Q: What does GGA-PBEsol give for stishovite (SiO2) (P42/mnm) (+2.25% shear strain between [110] and [001]) (remark: doubtful: differences from other cells or methods may come from unequal k-meshes, smearings or other settings)?
A: The lowest optical phonon at the zone centre (negative if imaginary) is 216.9 cm⁻¹.

Q: What does GGA-PBEsol give for Ba2OsGaO6 (Fm-3m) (remark: not the ground state)?
A: The lowest optical phonon at the zone centre (negative if imaginary) is 127.8 cm⁻¹.

Task: estimate the r²SCAN result for scheelite-type CaMoO4 (I4_1/a).
Answer: lowest optical phonon at the zone centre (negative if imaginary) 113.3 cm⁻¹

Task: estimate the GFN1-xTB (tight binding) result for Ga3BP4 (R3m).
Answer: lowest optical phonon at the zone centre (negative if imaginary) 59.64 cm⁻¹

Q: What does MACE-MPA-0 (machine-learned potential) give for ordered In0.5Ga0.5As0.5P0.5 (Pmm2)?
A: The lowest optical phonon at the zone centre (negative if imaginary) is 72.09 cm⁻¹.

Task: estimate the Tersoff (force field) result for ordered Si0.5Ge0.5 (R-3m) ((11-20) biaxial strain, ε_∥ = -1.5%, ε_⊥ = 0).
Answer: lowest optical phonon at the zone centre (negative if imaginary) 123.4 cm⁻¹

Task: estimate the LDA result for Al2PAs (P-4m2).
Answer: lowest optical phonon at the zone centre (negative if imaginary) 115.7 cm⁻¹ and mean electronic relative permittivity 8.858

Q: What does GGA-PBE give for ordered Na0.25Cs0.75H (Pmmm)?
A: The lowest optical phonon at the zone centre (negative if imaginary) is -338.0 cm⁻¹.

Q: What does r²SCAN give for CaCuGeSe3 (P-6)?
A: The lowest optical phonon at the zone centre (negative if imaginary) is -116.9 cm⁻¹.

Q: What does GGA-PBEsol give for CaH12O6Br2 (P321) (-1% uniaxial strain along [0001])?
A: The lowest optical phonon at the zone centre (negative if imaginary) is 62.83 cm⁻¹, the mean electronic relative permittivity is 2.760, the long-wavelength refractive index (mean over directions) is 1.661 and the birefringence (extraordinary less ordinary index) is -0.051.

Task: estimate the PBEsol+D3 result for ordered Ga1.5Al0.5PBi (Amm2).
Answer: lowest optical phonon at the zone centre (negative if imaginary) 24.18 cm⁻¹

Q: What does PET-MAD-S 1.6 (machine-learned potential) give for InGaNAs (P3m1)?
A: The lowest optical phonon at the zone centre (negative if imaginary) is 27.71 cm⁻¹.